{"formula": "CsScGeS₄", "sg": "No. 11", "xc": "r2SCAN+rVV10 shifted to the HSE06 gap", "calculated blueshift of the absorption onset from the bandgap [eV]": 0.39, "direct optical absorption onset E_onset at 10 μm⁻¹ [eV]": 3.82, "direct absorption coefficient at 589 nm [per μm]": 0.00, "theoretical maximum power conversion efficiency of a 0.5 μm thick solar cell from direct absorption [%]": 3.0}
{"formula": "MnPt2Se6", "sg": "C2/m", "xc": "r2SCAN+rVV10 shifted to the HSE06 gap", "calculated blueshift of the absorption onset from the bandgap [eV]": 0.29, "direct optical absorption onset E_onset at 10 μm⁻¹ [eV]": 1.12, "direct absorption coefficient at 589 nm [per μm]": 46, "theoretical maximum power conversion efficiency of a 0.5 μm thick solar cell from direct absorption [%]": 8.8}
{"formula": "RaYAgS₃", "sg": "No. 12", "xc": "r2SCAN+rVV10 shifted to the HSE06 gap", "calculated blueshift of the absorption onset from the bandgap [eV]": 0.69, "direct optical absorption onset E_onset at 10 μm⁻¹ [eV]": 3.48, "direct absorption coefficient at 589 nm [per μm]": 0.010, "theoretical maximum power conversion efficiency of a 0.5 μm thick solar cell from direct absorption [%]": 10.8}
{"formula": "TlCaCo₂Br₈", "sg": "No. 2", "xc": "r2SCAN+U+rVV10 shifted to the HSE06 gap", "calculated blueshift of the absorption onset from the bandgap [eV]": 0.01, "direct optical absorption onset E_onset at 10 μm⁻¹ [eV]": 0.91, "direct absorption coefficient at 589 nm [per μm]": 9.2, "theoretical maximum power conversion efficiency of a 0.5 μm thick solar cell from direct absorption [%]": 22.9}
{"formula": "Rb2PbRhCl8", "sg": "P-1", "xc": "r2SCAN+rVV10 shifted to the HSE06 gap", "calculated blueshift of the absorption onset from the bandgap [eV]": 0.11, "direct optical absorption onset E_onset at 10 μm⁻¹ [eV]": 0.87, "direct absorption coefficient at 589 nm [per μm]": 2.8, "theoretical maximum power conversion efficiency of a 0.5 μm thick solar cell from direct absorption [%]": 20.1}
{"formula": "Na₂MnNp₂S₆", "sg": "No. 12", "xc": "r2SCAN shifted to the HSE06 gap", "calculated blueshift of the absorption onset from the bandgap [eV]": 0.02, "direct optical absorption onset E_onset at 10 μm⁻¹ [eV]": 2.16, "direct absorption coefficient at 589 nm [per μm]": 2.4, "theoretical maximum power conversion efficiency of a 0.5 μm thick solar cell from direct absorption [%]": 20.6}
{"formula": "Ca₂CuFeO₃Se", "sg": "No. 129", "xc": "r2SCAN shifted to the HSE06 gap", "calculated blueshift of the absorption onset from the bandgap [eV]": 0.18, "direct optical absorption onset E_onset at 10 μm⁻¹ [eV]": 3.58, "direct absorption coefficient at 589 nm [per μm]": 0.00, "theoretical maximum power conversion efficiency of a 0.5 μm thick solar cell from direct absorption [%]": 13.3}
{"formula": "CsLuTe₂", "sg": "No. 194", "xc": "r2SCAN+rVV10 shifted to the HSE06 gap", "calculated blueshift of the absorption onset from the bandgap [eV]": 1.01, "direct optical absorption onset E_onset at 10 μm⁻¹ [eV]": 3.07, "direct absorption coefficient at 589 nm [per μm]": 0.00, "theoretical maximum power conversion efficiency of a 0.5 μm thick solar cell from direct absorption [%]": 3.2}
{"formula": "Y₂Si₉B₃₆C", "sg": "No. 8", "xc": "r2SCAN shifted to the HSE06 gap", "calculated blueshift of the absorption onset from the bandgap [eV]": 0.34, "direct optical absorption onset E_onset at 10 μm⁻¹ [eV]": 3.03, "direct absorption coefficient at 589 nm [per μm]": 0.072, "theoretical maximum power conversion efficiency of a 0.5 μm thick solar cell from direct absorption [%]": 13.8}
{"formula": "CuMgScTe3", "sg": "P21/m", "xc": "r2SCAN+rVV10 shifted to the HSE06 gap", "calculated blueshift of the absorption onset from the bandgap [eV]": 0.57, "direct optical absorption onset E_onset at 10 μm⁻¹ [eV]": 2.18, "direct absorption coefficient at 589 nm [per μm]": 7.1, "theoretical maximum power conversion efficiency of a 0.5 μm thick solar cell from direct absorption [%]": 19.0}
{"formula": "La₂N₂Te", "sg": "No. 15", "xc": "r2SCAN shifted to the HSE06 gap", "calculated blueshift of the absorption onset from the bandgap [eV]": 0.31, "direct optical absorption onset E_onset at 10 μm⁻¹ [eV]": 2.62, "direct absorption coefficient at 589 nm [per μm]": 2.6, "theoretical maximum power conversion efficiency of a 0.5 μm thick solar cell from direct absorption [%]": 23.3}
{"formula": "Pb4GeS5", "sg": "I4", "xc": "r2SCAN shifted to the HSE06 gap+SOC", "calculated blueshift of the absorption onset from the bandgap [eV]": 0.00, "direct optical absorption onset E_onset at 10 μm⁻¹ [eV]": 1.38, "direct absorption coefficient at 589 nm [per μm]": 32, "theoretical maximum power conversion efficiency of a 0.5 μm thick solar cell from direct absorption [%]": 17.9}
{"formula": "tetragonal Rb2TeI6", "sg": "P4/mnc", "xc": "r2SCAN+rVV10 shifted to the HSE06 gap", "calculated blueshift of the absorption onset from the bandgap [eV]": 0.35, "direct optical absorption onset E_onset at 10 μm⁻¹ [eV]": 2.44, "direct absorption coefficient at 589 nm [per μm]": 0.00, "theoretical maximum power conversion efficiency of a 0.5 μm thick solar cell from direct absorption [%]": 13.2}
{"formula": "LiTlBi₂O₆", "sg": "No. 146", "xc": "r2SCAN shifted to the HSE06 gap", "calculated blueshift of the absorption onset from the bandgap [eV]": 0.25, "direct optical absorption onset E_onset at 10 μm⁻¹ [eV]": 2.25, "direct absorption coefficient at 589 nm [per μm]": 5.1, "theoretical maximum power conversion efficiency of a 0.5 μm thick solar cell from direct absorption [%]": 19.3}
{"formula": "Ca3AgO4", "sg": "Cmmm", "xc": "r2SCAN shifted to the HSE06 gap", "calculated blueshift of the absorption onset from the bandgap [eV]": 0.13, "direct optical absorption onset E_onset at 10 μm⁻¹ [eV]": 1.52, "direct absorption coefficient at 589 nm [per μm]": 27, "theoretical maximum power conversion efficiency of a 0.5 μm thick solar cell from direct absorption [%]": 28.7}
{"formula": "Ba₂PaP₃", "sg": "No. 12", "xc": "r2SCAN+rVV10 shifted to the HSE06 gap", "calculated blueshift of the absorption onset from the bandgap [eV]": 0.17, "direct optical absorption onset E_onset at 10 μm⁻¹ [eV]": 1.54, "direct absorption coefficient at 589 nm [per μm]": 37, "theoretical maximum power conversion efficiency of a 0.5 μm thick solar cell from direct absorption [%]": 27.8}
{"formula": "Ag2AlSbSe4", "sg": "P1", "xc": "r2SCAN+rVV10 shifted to the HSE06 gap", "calculated blueshift of the absorption onset from the bandgap [eV]": 0.37, "direct optical absorption onset E_onset at 10 μm⁻¹ [eV]": 2.36, "direct absorption coefficient at 589 nm [per μm]": 3.1, "theoretical maximum power conversion efficiency of a 0.5 μm thick solar cell from direct absorption [%]": 19.9}
{"formula": "NbMoBr₆Cl₄", "sg": "No. 1", "xc": "r2SCAN+U+rVV10 shifted to the HSE06 gap", "calculated blueshift of the absorption onset from the bandgap [eV]": 0.16, "direct optical absorption onset E_onset at 10 μm⁻¹ [eV]": 2.16, "direct absorption coefficient at 589 nm [per μm]": 8.0, "theoretical maximum power conversion efficiency of a 0.5 μm thick solar cell from direct absorption [%]": 26.2}
{"formula": "NaSbSe₂", "sg": "No. 15", "xc": "r2SCAN+rVV10 shifted to the HSE06 gap", "calculated blueshift of the absorption onset from the bandgap [eV]": 0.32, "direct optical absorption onset E_onset at 10 μm⁻¹ [eV]": 1.79, "direct absorption coefficient at 589 nm [per μm]": 13, "theoretical maximum power conversion efficiency of a 0.5 μm thick solar cell from direct absorption [%]": 22.3}
{"formula": "Ba₃AgSi₂O₈", "sg": "No. 12", "xc": "r2SCAN shifted to the HSE06 gap", "calculated blueshift of the absorption onset from the bandgap [eV]": 0.11, "direct optical absorption onset E_onset at 10 μm⁻¹ [eV]": 1.74, "theoretical maximum power conversion efficiency of a 0.5 μm thick solar cell from direct absorption [%]": 27.7}
{"formula": "WMo₂O₈", "sg": "No. 12", "xc": "r2SCAN+U+rVV10 shifted to the HSE06 gap", "calculated blueshift of the absorption onset from the bandgap [eV]": 0.13, "direct optical absorption onset E_onset at 10 μm⁻¹ [eV]": 0.83, "direct absorption coefficient at 589 nm [per μm]": 14, "theoretical maximum power conversion efficiency of a 0.5 μm thick solar cell from direct absorption [%]": 12.5}
{"formula": "C18H10N2O2S2", "sg": "Cc", "xc": "r2SCAN+rVV10 shifted to the HSE06 gap", "calculated blueshift of the absorption onset from the bandgap [eV]": 0.01, "direct optical absorption onset E_onset at 10 μm⁻¹ [eV]": 2.42, "direct absorption coefficient at 589 nm [per μm]": 0.00, "theoretical maximum power conversion efficiency of a 0.5 μm thick solar cell from direct absorption [%]": 13.5}
{"formula": "CaYV₂O₆", "sg": "No. 4", "xc": "r2SCAN+U shifted to the HSE06 gap", "calculated blueshift of the absorption onset from the bandgap [eV]": 0.09, "direct optical absorption onset E_onset at 10 μm⁻¹ [eV]": 2.07, "theoretical maximum power conversion efficiency of a 0.5 μm thick solar cell from direct absorption [%]": 19.5}
{"formula": "Rb₂K₂BeAs₂", "sg": "No. 166", "xc": "r2SCAN+rVV10 shifted to the HSE06 gap", "calculated blueshift of the absorption onset from the bandgap [eV]": 0.89, "direct optical absorption onset E_onset at 10 μm⁻¹ [eV]": 2.69, "direct absorption coefficient at 589 nm [per μm]": 0.45, "theoretical maximum power conversion efficiency of a 0.5 μm thick solar cell from direct absorption [%]": 12.5}
{"formula": "Hf₂ZrNi₄Bi₂Sb₂", "sg": "No. 121", "xc": "r2SCAN shifted to the HSE06 gap", "calculated blueshift of the absorption onset from the bandgap [eV]": 0.72, "direct optical absorption onset E_onset at 10 μm⁻¹ [eV]": 1.60, "direct absorption coefficient at 589 nm [per μm]": 61, "theoretical maximum power conversion efficiency of a 0.5 μm thick solar cell from direct absorption [%]": 10.5}
{"formula": "MgZn2IrO6", "sg": "R3", "xc": "r2SCAN shifted to the HSE06 gap", "calculated blueshift of the absorption onset from the bandgap [eV]": 0.15, "direct optical absorption onset E_onset at 10 μm⁻¹ [eV]": 1.86, "direct absorption coefficient at 589 nm [per μm]": 21, "theoretical maximum power conversion efficiency of a 0.5 μm thick solar cell from direct absorption [%]": 26.2}
{"formula": "SrScS₂F", "sg": "No. 123", "xc": "r2SCAN shifted to the HSE06 gap", "calculated blueshift of the absorption onset from the bandgap [eV]": 0.60, "direct optical absorption onset E_onset at 10 μm⁻¹ [eV]": 3.27, "direct absorption coefficient at 589 nm [per μm]": 0.00, "theoretical maximum power conversion efficiency of a 0.5 μm thick solar cell from direct absorption [%]": 5.3}
{"formula": "Ra₂MnAs₂", "sg": "No. 72", "xc": "r2SCAN+rVV10 shifted to the HSE06 gap", "calculated blueshift of the absorption onset from the bandgap [eV]": 0.22, "direct optical absorption onset E_onset at 10 μm⁻¹ [eV]": 1.97, "direct absorption coefficient at 589 nm [per μm]": 19, "theoretical maximum power conversion efficiency of a 0.5 μm thick solar cell from direct absorption [%]": 27.6}
{"formula": "Ag₂ScInSe₄", "sg": "No. 82", "xc": "r2SCAN+rVV10 shifted to the HSE06 gap", "calculated blueshift of the absorption onset from the bandgap [eV]": 0.11, "direct optical absorption onset E_onset at 10 μm⁻¹ [eV]": 2.83, "direct absorption coefficient at 589 nm [per μm]": 0.00, "theoretical maximum power conversion efficiency of a 0.5 μm thick solar cell from direct absorption [%]": 15.8}
{"formula": "TlBaPSe4", "sg": "P21/m", "xc": "r2SCAN+rVV10 shifted to the HSE06 gap", "calculated blueshift of the absorption onset from the bandgap [eV]": 0.53, "direct optical absorption onset E_onset at 10 μm⁻¹ [eV]": 3.09, "direct absorption coefficient at 589 nm [per μm]": 0.00, "theoretical maximum power conversion efficiency of a 0.5 μm thick solar cell from direct absorption [%]": 10.1}
{"formula": "YMoN3", "sg": "Ama2", "xc": "r2SCAN shifted to the HSE06 gap", "calculated blueshift of the absorption onset from the bandgap [eV]": 0.38, "direct optical absorption onset E_onset at 10 μm⁻¹ [eV]": 2.93, "direct absorption coefficient at 589 nm [per μm]": 0.00, "theoretical maximum power conversion efficiency of a 0.5 μm thick solar cell from direct absorption [%]": 12.0}
{"formula": "LiSm₂MnS₅", "sg": "No. 36", "xc": "r2SCAN shifted to the HSE06 gap", "remark": "4f levels left out", "calculated blueshift of the absorption onset from the bandgap [eV]": 0.06, "direct optical absorption onset E_onset at 10 μm⁻¹ [eV]": 1.62, "direct absorption coefficient at 589 nm [per μm]": 10, "theoretical maximum power conversion efficiency of a 0.5 μm thick solar cell from direct absorption [%]": 30.0}